Simulation summary

At the r²SCAN-D4//ωB97X-D3(BJ) level, gaseous MoCpMe(CO) (name: carbonyl(cyclopentadienyl)(methyl)molybdenum) (remark: not checked against measurements) shows a vertical detachment energy (VDE) of the anion of 1.47 eV.

At the B2GP-PLYP-D3(BJ)//ωB97X-D3(BJ) level, gaseous BH(OH2) (name: aquahydridoboron) (remark: not checked against measurements; more diffuse functions might bind the anion more) shows a vertical photodetachment energy of the anion (loosely associated fragments) of -0.03 eV.

At the B2GP-PLYP-D3(BJ)//ωB97X-D3(BJ) level, gaseous TaOBr (name: bromooxotantalum) (remark: not checked against measurements) shows a vertical detachment energy (VDE) of the anion of 1.93 eV.

According to CCSD(T)//ωB97X-D3(BJ), gaseous Ge2H4 (name: digermene) (remark: not checked against measurements; spin-contaminated) has a vertical detachment energy (VDE) of the anion of 1.84 eV.

At the r²SCAN-D4//ωB97X-D3(BJ) level, gaseous AlH(NEtMe2) (name: (ethyldimethylamine)hydridoaluminium) (remark: not checked against measurements; more diffuse functions might bind the anion more; the ion is at best metastable) shows a vertical photodetachment energy of the anion (loosely associated fragments) of 0.51 eV.

According to B2GP-PLYP-D3(BJ)//ωB97X-D3(BJ), gaseous Zn(OH)(iPr-amd) (name: (N,N'-diisopropylacetamidinato)(hydroxo)zinc) (remark: not checked against measurements; the ion is at best metastable) has a vertical detachment energy (VDE) of the anion of 0.83 eV.

According to r²SCAN-D4//ωB97X-D3(BJ), gaseous BH3(OH2) (name: aquatrihydridoboron) (remark: not checked against measurements; the ion is at best metastable) has a vertical photodetachment energy of the anion (loosely associated fragments) of 0.82 eV.

According to PBE0-D3(BJ)//ωB97X-D3(BJ), gaseous Zr(OiPr)2 (name: diisopropoxozirconium) (remark: not checked against measurements) has a vertical detachment energy (VDE) of the anion of 0.60 eV.

According to r²SCAN-D4//ωB97X-D3(BJ), gaseous PtBr (name: platinum monobromide) (remark: not checked against measurements; includes a large, rough spin-orbit shift; an electronic state is unsure) has a vertical detachment energy (VDE) of the anion of 2.16 eV.

At the ωB97M-V//ωB97X-D3(BJ) level, gaseous BiI (name: bismuth monoiodide) (remark: not checked against measurements; a ground state's spin is unsure; probably a little low, as the bonds to iodine come out too short) shows a vertical detachment energy (VDE) of the anion of 1.82 eV.

At the CCSD(T)//ωB97X-D3(BJ) level, gaseous HfCl(NMe2) (name: chloro(dimethylamido)hafnium) (remark: not checked against measurements) shows a vertical detachment energy (VDE) of the anion of 0.72 eV.

According to B2GP-PLYP-D3(BJ)//ωB97X-D3(BJ), gaseous FeCpH(CO)2 (name: dicarbonyl(cyclopentadienyl)hydridoiron) (remark: not checked against measurements; spin-contaminated) has a vertical detachment energy (VDE) of the anion of 0.48 eV.

According to B2GP-PLYP-D3(BJ)//ωB97X-D3(BJ), gaseous ZnEt2(NHMe2) (name: (dimethylamine)diethylzinc) (remark: not checked against measurements; the ion is at best metastable) has a vertical photodetachment energy of the anion (loosely associated fragments) of 0.22 eV.

According to CCSD(T)//ωB97X-D3(BJ), gaseous CoCl2(OH) (name: dichloro(hydroxo)cobalt) (remark: not checked against measurements; not a one-electron transition, so may not be a spectrum's first strong band) has a vertical detachment energy (VDE) of the anion of 4.38 eV.

At the r²SCAN-D4//ωB97X-D3(BJ) level, gaseous SiF3Cl (name: chlorotrifluorosilane) (remark: not checked against measurements) shows a vertical detachment energy (VDE) of the anion of 2.71 eV.

At the CCSD(T)//ωB97X-D3(BJ) level, gaseous BCl(PH3) (name: chloro(phosphine)boron) (remark: not checked against measurements) shows an anion VDE (rearranged anion structure) of 0.77 eV.

According to B2GP-PLYP-D3(BJ)//ωB97X-D3(BJ), gaseous CHF2CF2CH2F (name: 1,1,2,2,3-pentafluoropropane) (remark: not checked against measurements; an electronic state is unsure; not a one-electron transition, so may not be a spectrum's first strong band; the ion is at best metastable) has a vertical photodetachment energy of the anion (loosely associated fragments) of 5.08 eV.

According to ωB97M-V//ωB97X-D3(BJ), gaseous Ir(OMe)2 (name: dimethoxoiridium) (remark: not checked against measurements) has a vertical detachment energy (VDE) of the anion of 2.02 eV.

At the B2GP-PLYP-D3(BJ)//ωB97X-D3(BJ) level, gaseous WOBr2 (name: dibromooxotungsten) (remark: not checked against measurements) shows a vertical detachment energy (VDE) of the anion of 2.06 eV.

At the r²SCAN-D4//ωB97X-D3(BJ) level, gaseous OsO2 (name: osmium dioxide) (remark: not checked against measurements; not a one-electron transition, so may not be a spectrum's first strong band) shows a vertical detachment energy (VDE) of the anion of 2.83 eV.

At the CCSD(T)//ωB97X-D3(BJ) level, gaseous TaFCl2 (name: dichlorofluorotantalum) (remark: not checked against measurements) shows a vertical detachment energy (VDE) of the anion of 1.53 eV.

According to PBE0-D3(BJ)//ωB97X-D3(BJ), gaseous SiI(NMe2)3 (name: tris(dimethylamino)iodosilane) (remark: not checked against measurements; the ion is at best metastable) has a vertical detachment energy (VDE) of the anion of 1.79 eV.

According to CCSD(T)//ωB97X-D3(BJ), gaseous SiH2Cl2 (name: dichlorosilane (DCS)) (remark: not checked against measurements) has a vertical detachment energy (VDE) of the anion of 2.49 eV.

According to r²SCAN-D4//ωB97X-D3(BJ), gaseous InMe(NH3) (name: ammine(methyl)indium) (remark: not checked against measurements; the ion is at best metastable) has a vertical photodetachment energy of the anion (loosely associated fragments) of 0.39 eV.